Within r²SCAN+rVV10, Nb4Co3Rh [Fmm2, No. 42] is found to have a density of states within about 0.4 eV of the Fermi energy of 0.989 states/eV per atom.

Within TASK, a neutral zirconium antisite on the zinc site in MgZrRhZn [F-43m, No. 216] (cell size N_atoms = 32) is found to have a density of states within about 0.4 eV of the Fermi energy of 0.555 states/eV per atom.

Substitutional vanadium on the molybdenum site (next to 2 N) in Ta3Mo3CN3 [P4mm, No. 99] (1/12 substitution) was studied in DFT (r2SCAN), where its density of states within about 0.4 eV of the Fermi energy equals 0.415 states/eV per atom.

A neutral molybdenum antisite on the tantalum site in TaMo4Si3 [C2/c, No. 15] (cell size N_atoms = 32) was studied in BEEF-vdW, where its density of states within about 0.4 eV of the Fermi energy equals 0.659 states/eV per atom.

Within DFT (PBEsol), a neutral scandium antisite on the iron site in ScMnFe4 [F-43m, No. 216] (cell size N_atoms = 24) is found to have a density of states within about 0.4 eV of the Fermi energy of 1.091 states/eV per atom, a spin polarization P close to the Fermi level of 24.29 %, a total spin moment per cell of 33.41 Bohr magnetons and a largest local magnetic moment (spin contribution) of 3.169 Bohr magnetons.

Substitutional cobalt on the titanium site (site 3 of 3) in Ti4VO8 [C2/m, No. 12] (1/8 substitution) was studied in DFT (PBEsol), where its density of states within about 0.4 eV of the Fermi energy equals 0.396 states/eV per atom, its spin polarization P close to the Fermi level equals -4.41 %, its total spin moment per cell equals 2.407 Bohr magnetons and its largest local magnetic moment (spin contribution) equals 1.963 Bohr magnetons.

Cu5Au3In [Imm2, No. 44] was studied in DFT-LDA, where its density of states within about 0.4 eV of the Fermi energy equals 0.306 states/eV per atom.

Within DFT (PBEsol), substitutional tellurium on the boron site in YB6 [Pm-3m, No. 221] (1/24 substitution) is found to have a density of states within about 0.4 eV of the Fermi energy of 0.160 states/eV per atom.

A neutral antimony antisite on the bismuth site in BaZnBiSb [C2/m, No. 12] (cell size N_atoms = 32) was studied in optB88-vdW, where its density of states within about 0.4 eV of the Fermi energy equals 0.242 states/eV per atom.

The neutral zirconium vacancy in ZrV3Mo2N6 [P3m1, No. 156] (cell size N_atoms = 48) was studied in r²SCAN+SOC, where its density of states within about 0.4 eV of the Fermi energy equals 0.542 states/eV per atom.

Within r²SCAN+SOC, substitutional arsenic on the phosphorus site (3-fold site) in Ba3Cu4P4 [P-3m1, No. 164] (1/12 substitution) is found to have a density of states within about 0.4 eV of the Fermi energy of 0.407 states/eV per atom.

Within DFT-LDA, a neutral indium self-interstitial in InBi4Se7 [P-3m1, No. 164] (cell size N_atoms = 36) is found to have a density of states within about 0.4 eV of the Fermi energy of 0.265 states/eV per atom.

Within r²SCAN+SOC, substitutional vanadium on the silicon site in gamma-Nb5Si3 (1/12 substitution) is found to have a density of states within about 0.4 eV of the Fermi energy of 0.636 states/eV per atom.

PaRu2In [I4/mmm, No. 139] ((001) biaxial strain, ε∥ = -0.8%) was studied in revTPSS (remark: doubtful: the average over energy may be far from the value at the Fermi level itself, and can even change the other way), where its density of states within about 0.4 eV of the Fermi energy equals 0.886 states/eV per atom.

Within DFT-LDA, the neutral phosphorus vacancy in In3AlN3P [P3m1, No. 156] (cell size N_atoms = 32) is found to have a density of states within about 0.4 eV of the Fermi energy of 0.152 states/eV per atom.

Nb4InSiC2 [P-6m2] was studied in mBEEF, where its density of states within about 0.4 eV of the Fermi energy equals 0.428 states/eV per atom.

Within r²SCAN+SOC, a neutral Pd vacancy (next to 2 Al, 2 Hf and 8 Pd) in HfPd8Al2 [Immm] (33-atom cell) is found to have a density of states within about 0.4 eV of the Fermi energy of 0.313 states/eV per atom.

The neutral titanium vacancy (next to 2 Ag, 7 Cu and 3 Ti) in Ti3AgCu4 [Pmm2, No. 25] (cell size N_atoms = 32) was studied in hybrid DFT (HSE06), where its density of states within about 0.4 eV of the Fermi energy equals 0.556 states/eV per atom.

Substitutional iodine on the tellurium site in La3Te4 [I-43d, No. 220] (1/16 substitution) was studied in hybrid DFT (HSE06), where its density of states within about 0.4 eV of the Fermi energy equals 0.573 states/eV per atom.

Substitutional zirconium on the niobium site in NbVGe2Sb2 [P4mm, No. 99] (1/4 substitution) was studied in r²SCAN+SOC, where its density of states within about 0.4 eV of the Fermi energy equals 0.314 states/eV per atom.

V3As2 [P4/m] was studied in r²SCAN+rVV10 (remark: doubtful), where its density of states within about 0.4 eV of the Fermi energy equals 0.592 states/eV per atom, its spin polarization P close to the Fermi level equals 7.65 % and its largest local magnetic moment (spin contribution) equals 1.899 Bohr magnetons.

CsF2 [I4/mmm] was studied in r²SCAN+SOC, where its density of states within about 0.4 eV of the Fermi energy equals 0.549 states/eV per atom.

Within hybrid DFT (HSE06), Ni2CuIn [I-4m2, No. 119] is found to have a density of states within about 0.4 eV of the Fermi energy of 0.383 states/eV per atom.

Within r²SCAN+SOC, substitutional silver on the palladium site in Pd2AuZn3 [P4/mmm, No. 123] (with 25% silver) is found to have a density of states within about 0.4 eV of the Fermi energy of 0.297 states/eV per atom.

TiWN2 [P3m1] was studied in OFR2, where its density of states within about 0.4 eV of the Fermi energy equals 0.578 states/eV per atom.

La3PdAl3Si2 [P31m, No. 157] was studied in r²SCAN+SOC, where its density of states within about 0.4 eV of the Fermi energy equals 0.456 states/eV per atom.

V3Co [Pm-3n] was studied in r²SCAN+rVV10, where its density of states within about 0.4 eV of the Fermi energy equals 0.925 states/eV per atom.

Substitutional tellurium on the antimony site in Ca3InNSb2 [Immm, No. 71] (1/10 substitution) was studied in r²SCAN+SOC, where its density of states within about 0.4 eV of the Fermi energy equals 0.109 states/eV per atom.

Within DFT (PBEsol), a neutral scandium antisite on the magnesium site (next to 4 Mg and 4 Zn) in Mg2ScZn [F-43m, No. 216] (cell size N_atoms = 32) is found to have a density of states within about 0.4 eV of the Fermi energy of 0.487 states/eV per atom.

Within rVV10, the neutral molybdenum vacancy (next to 5 Se and 1 Te) in TaMo3Se7Te [Cm, No. 8] (cell size N_atoms = 24) (remark: doubtful: it relaxed to a cell whose proportions differ from the given one's by over 8%) is found to have a density of states within about 0.4 eV of the Fermi energy of 0.506 states/eV per atom.

Within MGGAC, Sc substituting for Ta (site 2 of 2) in Ta2NbWS8 [P3m1] (1 in 6) is found to have a density of states within about 0.4 eV of the Fermi energy of 0.459 states/eV per atom.

The neutral palladium vacancy (4-fold site) in Ca2Pd3AuGa4 [P-4m2, No. 115] (cell size N_atoms = 30) was studied in r²SCAN+SOC, where its density of states within about 0.4 eV of the Fermi energy equals 0.464 states/eV per atom.